Computed values

WC gives TaNbP2 in C2 (C2 ordering) (remark: doubtful: it includes the strain energy of another functional's geometry) an energy relative to the Pc ordering with 38% unlike pairs of -0.148 meV atom⁻¹.